Computed values

Cu16Cd7ZnSi8Te8S24 (space group Cm) (no spin) was studied in r²SCANh, where its formation energy per atom equals -0.55 eV atom⁻¹.
Within DFT (r2SCAN), CuPdVO6 (space group P42nm) is found to have a formation energy per atom of -1.20 eV atom⁻¹.
LaY(BO3)2 (space group P1) was studied in DFT (r2SCAN), where its formation energy per atom equals -3.32 eV atom⁻¹.
Within DFT (r2SCAN), Sc2TaRe3 (space group R-3m) is found to have a formation energy per atom of -0.32 eV atom⁻¹.
Zr2Nb3AlGeSi2 (space group P41) was studied in DFT (r2SCAN), where its formation energy per atom equals -0.79 eV atom⁻¹.
La2Ta12O33 (space group Cmmm) was studied in DFT (r2SCAN), where its formation energy per atom equals -3.20 eV atom⁻¹.
When SnS (Pnma) is measured, the formation enthalpy is -100 kJ/mol, or -0.518 eV/atom (298 K). Within r²SCAN+rVV10, SnS (space group R3m) is found to have a formation energy per atom of -0.43 eV atom⁻¹.
Within r²SCAN+U, Ag11V4O16 (space group P1) is found to have a formation energy per atom of -1.22 eV atom⁻¹.